Calculations on an ultrathin sheet of ScSbTe3 (space group P2/m, no. 10) (3-layer) with r²SCAN+D3(BJ)-ATM yield a CBM effective mass of 0.28 m0.
Calculations on In2SeS (space group P-3m1) with LDA yield a CBM effective mass of 0.07 m0.
Calculations on Sc3In2N5 (space group Immm) with PBEsol (remark: doubtful) yield a CBM effective mass of 0.47 m0.
Calculations on an ultrathin sheet of ordered GaSe0.5S0.5 with PBE yield a CBM effective mass of 0.19 m0.